Computed values

Task: estimate the HSE06@PBE result for LuGaO3 (P6_3/mmc).
Answer: calculated direct gap E_g,dir 4.385 eV

Q: What does HSE06@PBE give for K4Ag2AsBi (Amm2) (+3% biaxial strain in the (001) plane, other dimensions held)?
A: The calculated direct gap E_g,dir is 1.610 eV.